According to PBE0, Hg2 In3 Li3 Se8 (P-4, #81) has a calculated bandgap of 2.34 eV.
According to GW (G0W0@r2SCAN), B-Nb2O5 has a calculated bandgap of 3.93 eV. In experiments on Nb2O5 (phase not stated), the band gap is 3.4 eV (n-type).
According to HSE06, Au1 In1 Mg2 S4 (I-42m, #121) (+3% equibiaxial strain in (001), other strain components zero) has a calculated bandgap of 2.06 eV.
At the HSE06 level, Sr2CrTaO6 (Fm-3m) (spins alternating (001) planes) shows a calculated bandgap of 3.80 eV.
At the B3LYP level, Ge1 Mg2 O4 (I-42d, #122) shows a calculated bandgap of 5.47 eV. Experimentally, Ge1 Mg2 O4 (spinel, Fd-3m) has an optical gap of 5.1 eV (film, spectroscopic ellipsometry).
At the PBEsol level, C1 Ge5 Si4 Sn1 Ta1 (R3, #146) shows a calculated bandgap of 0.00 eV.
According to HISS, TaRuCu3Pt (Cm) (Cm order with 42% unlike pairs) has a calculated bandgap of 0.00 eV.
At the PBEsol level, Ag4 Ba2 Pb1 Sn3 (P-4m2, #115) shows a calculated bandgap of 0.00 eV.
According to PBEsol, Li2MnGeSe4 (I-42m) has a calculated bandgap of 0.46 eV.
At the PBEsol level, Pb4 S2 Se1 Te1 (P3m1, #156) shows a calculated bandgap of 0.79 eV.
At the rVV10 level, C10H4Cl5NO2S (P-1) (-1% uniaxial strain along [001]) shows a calculated bandgap of 1.98 eV.
According to DD-r2SCANH, Li4 O5 U1 (I4/m, #87) (+2.25% equibiaxial strain in (001), other strain components zero) has a calculated bandgap of 5.07 eV.